First-principles data

Formula, System, Theory, Remark, E_elec(S = 2) − E_elec(S = 1) [eV]
gaseous Ru(NH2)2, name: diamidoruthenium, PBE0-D3(BJ)//ωB97X-D3(BJ), a ground state's spin is unsure, 0.09
gaseous FeH(CO)2⁺, "triplet, cation of: dicarbonylhydridoiron", ωB97M-V//ωB97X-D3(BJ), a ground state's spin is unsure; a structure keeps a stray imaginary mode, 0.05
gaseous MoCp(CO)⁺, "triplet, cation of: carbonyl(cyclopentadienyl)molybdenum", r²SCAN-D4//ωB97X-D3(BJ), -, 0.38
gaseous Ta(NEt2), name: (diethylamido)tantalum, r²SCAN-D4//ωB97X-D3(BJ), -, 0.17
gaseous TiCp⁻, "triplet, anion of: (cyclopentadienyl)titanium", ωB97M-V//ωB97X-D3(BJ), a ground state's spin is unsure, 0.36
gaseous WS, name: tungsten monosulfide, B2GP-PLYP-D3(BJ)//ωB97X-D3(BJ), a ground state's spin is unsure; spin-contaminated, 0.23
gaseous WF2, name: tungsten difluoride, B2GP-PLYP-D3(BJ)//ωB97X-D3(BJ), a ground state's spin is unsure, 0.38
gaseous IrI2⁺, "triplet, cation of: iridium diiodide", PBE0-D3(BJ)//ωB97X-D3(BJ), a ground state's spin is unsure, -0.04